Simulation summary

When the (100) surface of NbNO (space group I41md) (5.9 Å film) is calculated with GGA-PBE, the E_vac − E_CBM is 4.94 eV. When the trigonal Mo2 Nb1(10-10) surface (space group P-3m1) (10.5 Å thick) is calculated with GGA-PBE (remark: doubtful: it includes the strain energy of another functional's geometry), the γ_surf is 2.51 J/m2. When neutral Vac_Sb (site 1 of 2) in rhombohedral ordered GaP0.5Sb0.5 (space group R3m) (32-atom supercell, elemental reference states) is calculated with GGA-PBEsol (remark: doubtful: it includes the strain energy of another functional's geometry), the energy of formation is 2.49 eV. We ran r2SCAN+D3(BJ) on monoclinic Hf1 S1 Se1 (space group C2/m) and found that its calculated band gap is 1.06 eV. We ran GGA-PBEsol on the rhombohedral Co1 Rh1(11-20) surface (space group R-3m) (7.8 Å thick) and found that its work function φ is 4.49 eV. When the orthorhombic Ge2 Si2 Ti1 W1(110) surface (space group F222) (8.2 Å thick) is calculated with GGA-PBEsol, the mean distance to the closest neighbouring atom is 2.525 Å, the separation of the film's two opposite outermost atomic planes is 7.852 Å and the shortest interatomic distance is 2.477 Å. We ran GGA-PBEsol on the rhombohedral Ir1 Ru1(11-20) surface (space group R-3m) (6.7 Å thick) and found that its γ_surf is 3.41 J/m2. When O_N in monoclinic Ca2 In1 N1 (space group P21/m) (1 in every 8 substituted) is calculated with GGA-PBE, the DOS within ~0.4 eV of EF is 0.242 states/eV per atom. When Sn3S4Se2 (space group P-3m1) is calculated with PBE+D3(BJ), the a-axis lattice constant is 3.726 Å and the lattice parameter c is 17.74 Å. When an isolated sheet of monoclinic ordered Sb2Se0.5S2.5 (space group Cm) (1L) is calculated with PET-OMAD-S+D3(BJ) (machine-learned potential), the enthalpy of formation is -0.26 eV atom⁻¹. We ran GGA-PBEsol on monoclinic NaOH (space group P21/m) and found that its enthalpy of formation is -1.35 eV atom⁻¹. Measurements on NaOH (rhombic, Cmcm) find a formation enthalpy of -425 kJ/mol (298 K). We ran r2SCAN+rVV10 on Ta_W in orthorhombic B4 Th1 W1 (space group Cmmm) (1 in every 4 substituted) (remark: doubtful: it includes the strain energy of another functional's geometry) and found that its substitutional energy is -0.81 eV. When monoclinic Pt2 S6 Sn1 (space group C2/m) is calculated with r2SCAN+D3(BJ), the a-axis lattice constant is 12.76 Å, the b-axis lattice constant is 3.578 Å, the lattice parameter c is 8.463 Å, the density is 6.223 g/cc, the mean distance to the closest neighbouring atom is 2.404 Å and the angle β between the conventional lattice vectors a and c is 104.3 deg. When the tetragonal ordered Sn0.5Si0.5O2(100) surface (space group P-421m) (6.7 Å thick) is calculated with HSE06@PBE, the calculated Eg (direct) is 3.752 eV. We ran GGA-PBE on an isolated sheet of ordered Sn0.25Ge0.25Si0.5CrSe3 and found that its maximum site-projected spin moment is 2.868 μB and its alloy formation energy referenced to the corresponding GeCr2SiSe6 and SnCr2SiSe6 sheets is 1.067 meV atom⁻¹. When the (010) surface of Ta2AsP (space group Imm2) (3.4 Å film) is calculated with GGA-PBE, the γ_surf is 1.74 J/m2.